Calculations on the intermediate in the aqueous cleavage of the Al-N bond of Al(OH)2(H2O)-NHAl(OH)2(H2O) (a cluster model of AlN) by H3PO4 (3 further explicit waters, etchant at 1 mol/L, a path on which the metal first binds the new group; at this point: with the bond whole and a new group other than water on the metal) with ωB97M-V/SMD//B3LYP-D4 yield a Wiberg bond order (WBO) of the aluminum–nitrogen bond to the leaving group of 0.45, a net atomic charge of the aluminum centre from intrinsic atomic orbitals of 1.48 e and an IAO charge on the leaving N of -1.05 e.